First-principles data

PET-OMat-S (machine-learned potential) gives scandium replacing magnesium in Sr$_{3}$Mg$_{2}$Cu$_{2}$As$_{4}$ (space group No. 164) (site fraction 1/8) a substitution energy E$_{sub}$ of -0.44 eV.

SevenNet-0+D3(BJ) (machine-learned potential) gives arsenic replacing sulfur in 2H-SnS$_{2}$ (space group No. 164) (site fraction 1/18) a substitution energy E$_{sub}$ of 1.14 eV.

DFT-PBEsol gives phosphorus replacing arsenic in Sc$_{2}$CoAs (space group No. 38) (site fraction 1/6) a substitution energy E$_{sub}$ of -0.54 eV.

r2SCAN+D3(BJ) gives niobium replacing tantalum in TaSn$_{3}$SSe$_{7}$ (space group No. 156) (site fraction 1/4) a substitution energy E$_{sub}$ of -0.19 eV.